First-principles data

1. YZrAs, (100)-oriented film, thickness t ≈ 8 Å (ordered-cell indices), Dy substitution at the outermost Y sites: DFT-PBEsol (remark: doubtful) density of states within about 0.2 eV of the Fermi level 1.932 states/eV per atom
2. Zr2B (space group R3m, no. 160): DFT-PBEsol density of states within about 0.2 eV of the Fermi level 0.803 states/eV per atom
3. La4YGa5(101) surface (space group P4/mmm, no. 123), 14.4 Å thick: DFT-HSE06 density of states within about 0.2 eV of the Fermi level 0.518 states/eV per atom
4. MgScNi (space group Cmcm): HSEsol density of states within about 0.2 eV of the Fermi level 0.495 states/eV per atom
5. LaRhSn2(100) surface (space group Cmcm, no. 63), 11.3 Å thick: HSE12s density of states within about 0.2 eV of the Fermi level 0.556 states/eV per atom
6. Fe2Pt3Al(010) surface (space group Cmmm, no. 65), 5.8 Å thick: DFT-PBEsol density of states within about 0.2 eV of the Fermi level 0.752 states/eV per atom, spin polarisation near the Fermi level -60.19 %, largest spin moment on one atom 3.178 μB
7. Ba2CaTaO6(010) surface (space group C2/m, no. 12), 11.9 Å thick: WC density of states within about 0.2 eV of the Fermi level 0.952 states/eV per atom
8. Ti2Au (space group I4/mmm, no. 139): HSE03 density of states within about 0.2 eV of the Fermi level 0.317 states/eV per atom, mean Fermi velocity 5.221 10⁵ m/s
9. Sc4Pt2CuZn(11-20) surface (space group R-3m, no. 166), 6.9 Å thick: DFT-HSE06 density of states within about 0.2 eV of the Fermi level 0.592 states/eV per atom
10. HfCrAl4 (space group Pmma), (001) surface, 19.7 Å film: BEEF-vdW density of states within about 0.2 eV of the Fermi level 0.557 states/eV per atom, spin polarisation near the Fermi level -22.58 %, largest spin moment on one atom 2.846 μB
11. ZnIn5Ga4(100) surface (space group C2/m, no. 12), 8.4 Å thick: SG4 (remark: doubtful) density of states within about 0.2 eV of the Fermi level 0.499 states/eV per atom
12. Sc3VRu4 (space group P4/mmm), (110) surface, 10.9 Å film: GAM density of states within about 0.2 eV of the Fermi level 0.702 states/eV per atom